Simulation summary

| Compound | Theory | Remark | E_th (thermochemical, 0 K) [eV] |
|---|---|---|---|
| dipolar dissociation (DD) channel e⁻ + Hf(NH2)3 → [NH2]⁻ + [Hf(NH2)2]⁺ + e⁻ (gas phase) | PBE0-D3(BJ)//ωB97X-D3(BJ) | not checked against measurements | 9.95 |
| dissociative electron ionisation of isolated Cd(OH) (products: Cd⁺, OH, 2 e⁻) | r2SCAN-D4//ωB97X-D3(BJ) | not checked against measurements | 10.35 |